compound	space group	system	functional	remark	result
B2 ScPt	Pm-3m	r2SCAN structure	r²SCAN + SOC	the lattice has imaginary phonons at 295 K in one or more functionals	ballistic conductance per area (across the (001) plane) 0.772 ×10¹⁵ S/m²; ballistic conductance per area (across the (110) plane) 0.907 ×10¹⁵ S/m²; ballistic conductance per area (across the (111) plane) 0.996 ×10¹⁵ S/m²
B33 AlZr	-	-	DFT-PBEsol	not checked against measurements	ballistic conductance per area (across the (111) plane) 0.708 ×10¹⁵ S/m²; ballistic conductance per area (mean over all planes) 0.580 ×10¹⁵ S/m²
β-MgPd3	Pm-3m	r2SCAN structure	r²SCAN + SOC	-	ballistic conductance per area (across the (001) plane) 0.853 ×10¹⁵ S/m²; ballistic conductance per area (across the (110) plane) 0.898 ×10¹⁵ S/m²; ballistic conductance per area (across the (111) plane) 0.906 ×10¹⁵ S/m²
delta-SnAu	-	-	RPBE	not checked against measurements	ballistic conductance per area (across the (0001) plane) 0.642 ×10¹⁵ S/m²; ballistic conductance per area (across the (10-10) plane) 0.677 ×10¹⁵ S/m²; ballistic conductance per area (across the (11-20) plane) 0.691 ×10¹⁵ S/m²; ballistic conductance per area (across the (10-11) plane) 0.647 ×10¹⁵ S/m²; ballistic conductance per area (mean over all planes) 0.651 ×10¹⁵ S/m²
hcp Cd	-	r2SCAN-relaxed structure	r²SCAN + SOC	-	ballistic conductance per area (across the (0001) plane) 0.569 ×10¹⁵ S/m²; ballistic conductance per area (across the (10-10) plane) 0.568 ×10¹⁵ S/m²; ballistic conductance per area (across the (11-20) plane) 0.611 ×10¹⁵ S/m²; ballistic conductance per area (across the (10-11) plane) 0.596 ×10¹⁵ S/m²
NbSrO₃	Pnma	relaxed using the r2SCAN functional, a the shortest axis and b the longest	DFT-HSE06	-	ballistic conductance per area (across the (111) plane) 0.498 ×10¹⁵ S/m²
Au₇K₄Ge₂	R-3m	r2SCAN-relaxed structure	DFT-PBEsol	-	ballistic conductance per area (across the (0001) plane) 0.230 ×10¹⁵ S/m²; ballistic conductance per area (across the (10-10) plane) 0.164 ×10¹⁵ S/m²; ballistic conductance per area (across the (11-20) plane) 0.162 ×10¹⁵ S/m²; ballistic conductance per area (across the (10-11) plane) 0.168 ×10¹⁵ S/m²
PdHf₂H₂	I4/mmm	r2SCAN-relaxed structure	DFT-PBEsol	-	ballistic conductance per area (across the (001) plane) 0.830 ×10¹⁵ S/m²; ballistic conductance per area (across the (100) plane) 0.887 ×10¹⁵ S/m²; ballistic conductance per area (across the (110) plane) 0.879 ×10¹⁵ S/m²; ballistic conductance per area (across the (101) plane) 0.893 ×10¹⁵ S/m²; ballistic conductance per area (across the (111) plane) 0.888 ×10¹⁵ S/m²
Ni₂CaSi₂	I4/mmm	-	RPBE	not checked against measurements	ballistic conductance per area (across the (001) plane) 0.643 ×10¹⁵ S/m²; ballistic conductance per area (across the (100) plane) 0.800 ×10¹⁵ S/m²; ballistic conductance per area (across the (110) plane) 0.771 ×10¹⁵ S/m²; ballistic conductance per area (across the (101) plane) 0.800 ×10¹⁵ S/m²; ballistic conductance per area (across the (111) plane) 0.784 ×10¹⁵ S/m²; ballistic conductance per area (mean over all planes) 0.770 ×10¹⁵ S/m²
TaNiAs	Pnma	r2SCAN structure, axes b < a < c	DFT-HSE06	-	ballistic conductance per area (across the (111) plane) 0.139 ×10¹⁵ S/m²
Ni₃Lu₂Si₅	Ibam	geometry optimized at the r²SCAN level, axis convention c < a < b	DFT-r2SCAN	-	ballistic conductance per area (across the (001) plane) 0.362 ×10¹⁵ S/m²; ballistic conductance per area (across the (100) plane) 0.260 ×10¹⁵ S/m²; ballistic conductance per area (across the (010) plane) 0.330 ×10¹⁵ S/m²; ballistic conductance per area (across the (110) plane) 0.296 ×10¹⁵ S/m²; ballistic conductance per area (across the (101) plane) 0.336 ×10¹⁵ S/m²; ballistic conductance per area (across the (011) plane) 0.361 ×10¹⁵ S/m²
Bi₂CoHf₆	P-62m	r2SCAN-relaxed structure	DFT-PBEsol	-	ballistic conductance per area (across the (0001) plane) 0.720 ×10¹⁵ S/m²; ballistic conductance per area (across the (10-10) plane) 0.195 ×10¹⁵ S/m²; ballistic conductance per area (across the (11-20) plane) 0.197 ×10¹⁵ S/m²; ballistic conductance per area (across the (10-11) plane) 0.640 ×10¹⁵ S/m²
Pd₄La₃Si₄	Immm	r2SCAN-relaxed structure, a < b < c	DFT-PBEsol	-	ballistic conductance per area (across the (001) plane) 0.329 ×10¹⁵ S/m²; ballistic conductance per area (across the (100) plane) 0.540 ×10¹⁵ S/m²; ballistic conductance per area (across the (010) plane) 0.463 ×10¹⁵ S/m²; ballistic conductance per area (across the (110) plane) 0.499 ×10¹⁵ S/m²; ballistic conductance per area (across the (101) plane) 0.539 ×10¹⁵ S/m²; ballistic conductance per area (across the (011) plane) 0.462 ×10¹⁵ S/m²
C54 TiGe₂	Fddd	r2SCAN-relaxed structure, a < b < c	DFT-HSE06	-	ballistic conductance per area (across the (001) plane) 0.469 ×10¹⁵ S/m²; ballistic conductance per area (across the (100) plane) 0.553 ×10¹⁵ S/m²; ballistic conductance per area (across the (010) plane) 0.479 ×10¹⁵ S/m²; ballistic conductance per area (across the (110) plane) 0.534 ×10¹⁵ S/m²; ballistic conductance per area (across the (101) plane) 0.526 ×10¹⁵ S/m²; ballistic conductance per area (across the (011) plane) 0.516 ×10¹⁵ S/m²
A15 Mo₃Ge	Pm-3n	r2SCAN-relaxed structure	LAK	-	ballistic conductance per area (across the (001) plane) 0.827 ×10¹⁵ S/m²; ballistic conductance per area (across the (110) plane) 0.788 ×10¹⁵ S/m²; ballistic conductance per area (across the (111) plane) 0.789 ×10¹⁵ S/m²
ZnSrSb₂	Pnma	r2SCAN-relaxed structure, b < c < a	DFT-r2SCAN	without dispersion, so weakly bound layers or chains may lie too far apart; its Fermi surface is small, so slight doping could change this greatly	ballistic conductance per area (across the (001) plane) 0.0185 ×10¹⁵ S/m²; ballistic conductance per area (across the (100) plane) 0.0170 ×10¹⁵ S/m²; ballistic conductance per area (across the (010) plane) 0.0212 ×10¹⁵ S/m²; ballistic conductance per area (across the (110) plane) 0.0211 ×10¹⁵ S/m²; ballistic conductance per area (across the (101) plane) 0.0185 ×10¹⁵ S/m²; ballistic conductance per area (across the (011) plane) 0.0192 ×10¹⁵ S/m²